Within PET-OMat-S (machine-learned potential), Ga4P2AsSb (P3m1, no. 156) is found to have an elastic modulus C44 of 30.69 GPa, a Poisson's ratio from the Hill-averaged bulk and shear moduli of 0.256, a calculated Vickers hardness (empirical relation) of 5.231 GPa, a longitudinal sound velocity vl (polycrystalline) of 4.747 km/s, a polycrystalline shear wave velocity of 2.717 km/s and a θD^el of 312.5 K.
Within PBEsol, cesium tin hydride (Cs2SnH6) (Fm-3m, no. 225) is found to have an elastic modulus C44 of 7.94 GPa, a Poisson's ratio from the Hill-averaged bulk and shear moduli of 0.286, a longitudinal sound velocity vl (polycrystalline) of 2.516 km/s, a polycrystalline shear wave velocity of 1.378 km/s and a θD^el of 172.7 K.
Within HSE12s, the Sc-Pd-Cu-Sn compound ScPdCuSn (F-43m, no. 216) is found to have an elastic modulus C44 of 70.84 GPa and a Poisson's ratio from the Hill-averaged bulk and shear moduli of 0.360.
AgPN2 (I-42d, no. 122) was studied in PET-OMat-S (machine-learned potential), where its elastic modulus C44 equals 107.1 GPa, its Poisson's ratio from the Hill-averaged bulk and shear moduli equals 0.295, its longitudinal sound velocity vl (polycrystalline) equals 6.793 km/s, its polycrystalline shear wave velocity equals 3.661 km/s and its θD^el equals 542.6 K.
Within MACE-MPA-0 (machine-learned potential), the La-Ir-Ga compound LaIrGa3 (I4mm, no. 107) is found to have an elastic modulus C44 of 32.83 GPa, a Poisson's ratio from the Hill-averaged bulk and shear moduli of 0.342, a longitudinal sound velocity vl (polycrystalline) of 3.540 km/s, a polycrystalline shear wave velocity of 1.735 km/s and a θD^el of 212.2 K.
the Mg-Ag-Cu compound MgAgCu2 (I4/mmm, no. 139) was studied in EAM (force field), where its elastic modulus C44 equals 48.98 GPa, its Poisson's ratio from the Hill-averaged bulk and shear moduli equals 0.378, its longitudinal sound velocity vl (polycrystalline) equals 4.610 km/s, its polycrystalline shear wave velocity equals 2.043 km/s and its θD^el equals 272.6 K.
Within MACE-MPA-0 (machine-learned potential), NbTi2SiC4 (P3m1, no. 156) is found to have an elastic modulus C44 of 46.56 GPa, a Poisson's ratio from the Hill-averaged bulk and shear moduli of 0.345, a longitudinal sound velocity vl (polycrystalline) of 7.247 km/s, a polycrystalline shear wave velocity of 3.523 km/s and a θD^el of 504.8 K.
Within PET-OMat-S (machine-learned potential), Li6AsBi (P-6m2, no. 187) is found to have an elastic modulus C44 of 16.45 GPa, a Poisson's ratio from the Hill-averaged bulk and shear moduli of 0.175, a longitudinal sound velocity vl (polycrystalline) of 4.085 km/s, a polycrystalline shear wave velocity of 2.565 km/s and a θD^el of 317.1 K.
copper zinc iodide (Cu2ZnI4) (I-42m, no. 121) was studied in PET-MAD-S 1.6 (machine-learned potential), where its elastic modulus C44 equals 18.50 GPa, its Poisson's ratio from the Hill-averaged bulk and shear moduli equals 0.281, its longitudinal sound velocity vl (polycrystalline) equals 2.760 km/s, its polycrystalline shear wave velocity equals 1.523 km/s and its θD^el equals 160.9 K.
Within SevenNet-0 (machine-learned potential), BaPdO3 (P6322) is found to have an elastic modulus C44 of 31.10 GPa, a Poisson's ratio from the Hill-averaged bulk and shear moduli of 0.349, a longitudinal sound velocity vl (polycrystalline) of 4.598 km/s, a polycrystalline shear wave velocity of 2.216 km/s and a θD^el of 283.3 K.
the Ir-Co-Al compound Ir2CoAl3 (P-3m1, no. 164) was studied in SevenNet-l3i5 (machine-learned potential), where its elastic modulus C44 equals 54.89 GPa, its Poisson's ratio from the Hill-averaged bulk and shear moduli equals 0.378, its longitudinal sound velocity vl (polycrystalline) equals 5.310 km/s, its polycrystalline shear wave velocity equals 2.349 km/s and its θD^el equals 335.0 K.
gallium aluminum nitride (Ga2Al5N7) (R3m, no. 160) was studied in PET-OMat-S+D3(BJ) (machine-learned potential), where its elastic modulus C44 equals 105.0 GPa, its Poisson's ratio from the Hill-averaged bulk and shear moduli equals 0.241, its calculated Vickers hardness (empirical relation) equals 18.21 GPa, its longitudinal sound velocity vl (polycrystalline) equals 9.267 km/s, its polycrystalline shear wave velocity equals 5.415 km/s and its θD^el equals 810.4 K.
Co2Ge2STe3 (R3m, no. 160) was studied in SevenNet-0 (machine-learned potential), where its elastic modulus C44 equals 7.07 GPa, its Poisson's ratio from the Hill-averaged bulk and shear moduli equals 0.422, its longitudinal sound velocity vl (polycrystalline) equals 2.720 km/s, its polycrystalline shear wave velocity equals 0.998 km/s and its θD^el equals 119.5 K.
Within PET-OMAD-S (machine-learned potential), ZnAlPSe (R3m, no. 160) is found to have an elastic modulus C44 of 32.47 GPa, a Poisson's ratio from the Hill-averaged bulk and shear moduli of 0.283, a longitudinal sound velocity vl (polycrystalline) of 5.557 km/s, a polycrystalline shear wave velocity of 3.055 km/s and a θD^el of 365.9 K.
Within MACE-MPA-0 (machine-learned potential), CaBi2HfO6 (R3) is found to have an elastic modulus C44 of 32.50 GPa, a Poisson's ratio from the Hill-averaged bulk and shear moduli of 0.341, a longitudinal sound velocity vl (polycrystalline) of 3.952 km/s, a polycrystalline shear wave velocity of 1.943 km/s and a θD^el of 261.3 K.
Within PBEsol, In3Ga3Sb4As2 (P3m1, no. 156) is found to have an elastic modulus C44 of 21.26 GPa, a Poisson's ratio from the Hill-averaged bulk and shear moduli of 0.277, a calculated Vickers hardness (empirical relation) of 3.928 GPa, a longitudinal sound velocity vl (polycrystalline) of 3.883 km/s, a polycrystalline shear wave velocity of 2.158 km/s and a θD^el of 231.6 K.